Calculated properties

According to r2SCAN, a (21-31)-oriented surface of Cu₄Si₂Zr₃ in #189 has a specific surface energy of 2.08 J m⁻².